Calculated properties

With HSE06 hybrid DFT, we obtain for interstitial H in amorphous In-Si oxide (In:Si = 14:1) (mean over 6 sites with 2 In around the site) (remark: a learned potential made the glass; probably too shallow; leaves out levels buried in the valence band) a filled Kohn-Sham level of H relative to the conduction band minimum, charge -1 of -1.63 eV.

With HISS, we obtain for interstitial H in amorphous In-Mg-Zn oxide (In:Mg:Zn = 3:1:2) (mean over sites) (remark: a learned potential made the glass; leaves out levels buried in the valence band, so may be too shallow) a filled Kohn-Sham level of H relative to the conduction band minimum, charge -1 of -2.49 eV.

Calculations on interstitial H in amorphous In-Hf oxide (In:Hf = 5:1) (mean over sites) with HISS (remark: a learned potential made the glass; leaves out levels buried in the valence band, so may be too shallow) yield a filled Kohn-Sham level of H relative to the conduction band minimum, charge -1 of -2.82 eV.